Computed values

When ZrHfB [P2/m, #10] is calculated with r²SCAN, the DOS near EF (about ±0.4 eV) is 0.561 states/eV per atom.
When GaFe₂La [P6₃/mmc, #194] (ferromagnetic) is calculated with r²SCAN, the DOS near EF (about ±0.4 eV) is 0.725 states/eV per atom, the spin polarization near the Fermi level is -16.96 % and the largest on-site spin moment is 2.583 Bohr magnetons.
We ran PBEsol on CoOF [P4₁2₁2, #92] (↑↑ spin arrangement) and found that its DOS near EF (about ±0.4 eV) is 0.741 states/eV per atom, its spin polarization near the Fermi level is -27.65 % and its largest on-site spin moment is 1.591 Bohr magnetons.
When HfVSe4 [P21/m] (no spin) is calculated with r²SCAN+D3(BJ), the DOS near EF (about ±0.4 eV) is 0.532 states/eV per atom.
We ran vdW-DF-cx on Ga₂ZnY₃ [I4/mmm, #139] (+3% isotropic strain within the (001) plane) and found that its DOS near EF (about ±0.4 eV) is 0.642 states/eV per atom.
We ran SOGGA on BaCaIr2O8 [C2] and found that its DOS near EF (about ±0.4 eV) is 0.596 states/eV per atom, its spin polarization near the Fermi level is 41.26 % and its largest on-site spin moment is 0.492 Bohr magnetons.
When Nb₃HfO₈ [R3̄m, #166] is calculated with optB86b-vdW, the DOS near EF (about ±0.4 eV) is 0.811 states/eV per atom.
When In₉Ag₃SrBa₂ [Fmm2, #42] is calculated with MS-PBEl, the DOS near EF (about ±0.4 eV) is 0.422 states/eV per atom.
When TiCo2 [I41/amd] is calculated with r²SCAN, the DOS near EF (about ±0.4 eV) is 0.972 states/eV per atom and the largest on-site spin moment is 0.052 Bohr magnetons.
We ran r²SCAN on CoRuCu10 [Pm] and found that its DOS near EF (about ±0.4 eV) is 0.515 states/eV per atom and its spin polarization near the Fermi level is -22.53 %.
When ZnPdLa [Pnma, #62] (ε_[001] = +2%, uniaxial) is calculated with r²SCAN+SOC, the DOS near EF (about ±0.4 eV) is 0.610 states/eV per atom.
When Fe6In2SnSb [P-6m2] (no spin) is calculated with PBEsol, the DOS near EF (about ±0.4 eV) is 2.093 states/eV per atom and the energy relative to the ferromagnetically initialized state is 362.0 meV per Fe atom.
We ran LDA on Ti₂VSi₃C₆ [P3m1, #156] (ε_[112̄0] = +2%, uniaxial) and found that its DOS near EF (about ±0.4 eV) is 0.323 states/eV per atom.
We ran PBEsol on Pd₆RhCr [P4/mmm, #123] (-3% isotropic strain within the (110) plane) (remark: doubtful) and found that its DOS near EF (about ±0.4 eV) is 1.423 states/eV per atom, its largest on-site spin moment is 2.645 Bohr magnetons, its strain energy is 19.19 meV/atom and its avg. in-plane stress (+ = tension) is -7.819 GPa.
We ran r²SCAN on Fe₄Ge [I4/m, #87] (120° spiral magnetic order) and found that its DOS near EF (about ±0.4 eV) is 0.990 states/eV per atom and its largest on-site spin moment is 2.463 Bohr magnetons.
When Ta6CrMo5 [Immm] (+3% biaxial strain in the (010) plane) is calculated with r²SCAN, the DOS near EF (about ±0.4 eV) is 0.818 states/eV per atom, the strain energy is 35.34 meV/atom and the avg. in-plane stress (+ = tension) is 11.15 GPa.
When Nb₇Hf₂C₆ [P1, #1] is calculated with r²SCAN+SOC, the DOS near EF (about ±0.4 eV) is 0.302 states/eV per atom.
We ran r²SCAN+SOC on Sn₃Cu₂AuPd₆ [Pmmm, #47] (-0.75% isotropic strain within the (010) plane) and found that its DOS near EF (about ±0.4 eV) is 0.433 states/eV per atom.
When Cu2TiO4 [Fd-3m] is calculated with WC, the DOS near EF (about ±0.4 eV) is 0.675 states/eV per atom, the spin polarization near the Fermi level is -71.70 % and the largest on-site spin moment is 0.609 Bohr magnetons.
When Y₆GeTe₃Se₂ [C2/m, #12] is calculated with HISS, the DOS near EF (about ±0.4 eV) is 0.331 states/eV per atom.
When InB₇P₆As₂ [P3m1, #156] is calculated with vdW-DF2, the DOS near EF (about ±0.4 eV) is 0.120 states/eV per atom.
Experiment gives unstrained MnN (θ, tetragonally distorted rocksalt, I4/mmm) an ordered moment of 3.3 μB (for Mn, 298 K, neutron powder diffraction). We ran PBEsol on MnN [I4/mmm, #139] (+2% isotropic strain within the (001) plane) and found that its DOS near EF (about ±0.4 eV) is 0.495 states/eV per atom, its largest on-site spin moment is 2.993 Bohr magnetons, its magnetocrystalline anisotropy per atom (positive favours an easy axis over an easy plane) is -0.004 meV/atom, its E_MCA/V (easy axis positive) is -0.081 MJ/m³, its mL (most magnetic element) is -0.002 Bohr magnetons and its strain energy is 10.29 meV/atom.
We ran TM on Al₅NiCoTi₄ [Pm, #6] and found that its DOS near EF (about ±0.4 eV) is 0.602 states/eV per atom.
We ran r²SCAN on Fe₆NbTi₅ [Immm, #71] and found that its DOS near EF (about ±0.4 eV) is 0.518 states/eV per atom, its spin polarization near the Fermi level is 51.92 % and its largest on-site spin moment is 0.808 Bohr magnetons.
We ran r²SCAN on Au₂Cr [Pnma, #62] (remark: not the ground state) and found that its DOS near EF (about ±0.4 eV) is 0.549 states/eV per atom, its spin polarization near the Fermi level is 42.86 %, its Hill-averaged shear modulus GH is 32.96 GPa, its aggregate Young's modulus Y (VRH) is 90.89 GPa, its largest on-site spin moment is 3.924 Bohr magnetons and its ν (Hill average) is 0.379.
When In₃NiAg₁₂ [P4/mmm, #123] (ε_[001] = +2.4%, uniaxial) is calculated with LDA, the DOS near EF (about ±0.4 eV) is 0.379 states/eV per atom.
When AlAu₅ [Pmmn, #59] is calculated with r²SCAN (remark: doubtful), the DOS near EF (about ±0.4 eV) is 0.253 states/eV per atom.
We ran r²SCAN on Al₂Mn₂La₂C [C2/m, #12] (ferromagnetic) and found that its DOS near EF (about ±0.4 eV) is 0.661 states/eV per atom, its spin polarization near the Fermi level is -32.08 % and its largest on-site spin moment is 2.554 Bohr magnetons.
When C₈H₆N₂O₂Te₄ [P1̄, #2] (+1% isotropic strain within the (010) plane) is calculated with v2-sregTM, the DOS near EF (about ±0.4 eV) is 0.092 states/eV per atom.
We ran r²SCAN+rVV10 on Zr₃VSe₅Te₃ [P3m1, #156] and found that its DOS near EF (about ±0.4 eV) is 0.334 states/eV per atom, its spin polarization near the Fermi level is 42.45 % and its largest on-site spin moment is 1.659 Bohr magnetons.
We ran r²SCAN on Co2Cu5Ni5 [C2/m] and found that its DOS near EF (about ±0.4 eV) is 0.840 states/eV per atom, its spin polarization near the Fermi level is -60.22 % and its largest on-site spin moment is 2.044 Bohr magnetons.
We ran PBEsol on VO₂ [Cmcm, #63] (+2.25% (001) biaxial strain, out-of-plane dimension fixed) and found that its DOS near EF (about ±0.4 eV) is 0.428 states/eV per atom, its spin polarization near the Fermi level is 86.54 %, its largest on-site spin moment is 1.587 Bohr magnetons, its strain energy is 9.829 meV/atom and its avg. in-plane stress (+ = tension) is 6.379 GPa.